[scalar-relativistic r2SCAN] isolated neutral Ni–Bi atom pair, lowest electronic state found, unrestricted calculation: net number of unpaired spins (0.9 Å apart) = 1, net number of unpaired spins (1 Å apart) = 1, net number of unpaired spins (1.1 Å apart) = 1, net number of unpaired spins (1.2 Å apart) = 1, net number of unpaired spins (1.3 Å apart) = 3, net number of unpaired spins (1.4 Å apart) = 3
[PBE0-D3(BJ)//ωB97X-D3(BJ)] F⁻ formation from gaseous SiF2I by electron-induced ion-pair dissociation, leaving SiFI⁺ (remark: not checked against measurements): thermochemical threshold energy at 0 K = 10.76 eV